Simulation summary

Within DFT-r2SCAN, TaGa2 in P63/mmc is found to have a density of 11.56 g cm⁻³, a formation energy ΔEcp relative to the most competing phases of 237 meV/atom, an E_coh per atom of 4.56 eV atom⁻¹ and an electronic density of states at the Fermi level N(EF) of 0.56 per eV per atom.